hybrid DFT (HSE06) gives the Si vacancy neighboring C-site F (VSi–FC) in 4H-carborundum (4H polytype, charge 0, spin 1/2, on the hexagonal site of C and the quasi-cubic site of Si, about C1 symmetry, nucleus: C with 4 Si at 1.88 to 1.90 Å, 2.93 Å from the atom with the most spin) a ¹³C hyperfine tensor eigenvalue with the smallest absolute value of 9.08 MHz, an intermediate-magnitude principal value of the ¹³C hyperfine tensor of 9.13 MHz, an A(¹³C) principal value (largest in magnitude) of 26.2 MHz and a core contribution to A_iso(¹³C) of -6.04 MHz.
hybrid DFT (HSE06) predicts that Cl on C's site in C in Fd-3m (charge +1, spin 1, about C2v symmetry, nucleus: C with 4 C at 1.52 to 1.55 Å, 2.25 Å from the atom with the most spin, mean of 4 alike) has a ¹³C hyperfine tensor eigenvalue with the smallest absolute value of 15.9 MHz, an intermediate-magnitude principal value of the ¹³C hyperfine tensor of 16.2 MHz, an A(¹³C) principal value (largest in magnitude) of 20.8 MHz and a core contribution to A_iso(¹³C) of -0.92 MHz.